First-principles data

1. NiPdAu4Sn8 in C2/m: r²SCAN V/N 22.5 Å^3/atom
2. In4PAsBiSb in Pm, no. 6: PBEsol+D3 V/N 31.2 Å^3/atom